gaseous HfCp2Cl, name: chlorobis(cyclopentadienyl)hafnium
functional: ωB97X-D3(BJ)
minimum Hf–C distance between central atom and ligand: 2.455 Å
maximum Hf–C distance (central atom to ligand): 2.498 Å
Hf–Cl separation: 2.407 Å
angle between the Hf–Cl bond and the Hf–Cp centroid vector: 112 degrees
Cp(centroid)–Hf–Cp(centroid) angle: 137 degrees

TiRhSi (space group Pnma), r2SCAN structure, axes b < a < c
functional: LAK
ballistic conductance per unit area across the (001) plane: 0.518 ×10¹⁵ S/m²
ballistic conductance per unit area across the (100) plane: 0.407 ×10¹⁵ S/m²
ballistic conductance per unit area across the (010) plane: 0.511 ×10¹⁵ S/m²
ballistic conductance per unit area across the (110) plane: 0.475 ×10¹⁵ S/m²
ballistic conductance per unit area across the (101) plane: 0.481 ×10¹⁵ S/m²
ballistic conductance per unit area across the (011) plane: 0.518 ×10¹⁵ S/m²

wurtzite Al0.75Sc0.25N with Lu on 2.08% of the cation sites, stress-free, one quasi-random Al35Sc12LuN48 cell, uniform polarization reversal through the layered hexagonal structure
functional: r²SCAN+rVV10
remark: this method missed its lab check; real films switch at far lower fields
theoretical intrinsic coercivity from the steepest slope of the polarization-reversal path, forward: 17.2 MV/cm
intrinsic coercive field for backward switching, from the steepest slope of the energy path: 16.3 MV/cm

2H-WSe2 (space group P63/mmc), interstitial F
functional: DD-RSH-CAM
r_min(F–Se), charge state q = -1: 2.55 Å